Simulation summary

monoclinic CsAsCl₆ (C2/c) | hybrid DFT (HSE06) | computed least direct gap 2.57 eV | computed band gap with spin-orbit coupling 2.56 eV
monoclinic Rb₃PrNd₂S₆ (C2/m) | hybrid DFT (HSE06) (remark: 4f levels left out) | computed least direct gap 3.42 eV
trigonal K₃HCl₂ (P-3m1) | hybrid DFT (HSE06) | computed least direct gap 5.42 eV | computed band gap with spin-orbit coupling 4.81 eV
tetragonal strontium selenate (I4₁/amd) | hybrid DFT (HSE06) | computed least direct gap 5.86 eV | computed band gap with spin-orbit coupling 5.86 eV
rhombohedral Ba₃Mn₂PtO₉ (R-3m) | r2SCAN+U | computed least direct gap 1.98 eV | computed band gap with spin-orbit coupling 1.76 eV
rhombohedral CsBe₂UF₈ (R32) | hybrid DFT (HSE06) | computed least direct gap 3.50 eV
monoclinic RbAgYCl₆ (C2) | hybrid DFT (HSE06) | computed least direct gap 1.73 eV
Li2Mn(CO3)(SO4) (P21/m) | r2SCAN+U | computed least direct gap 4.68 eV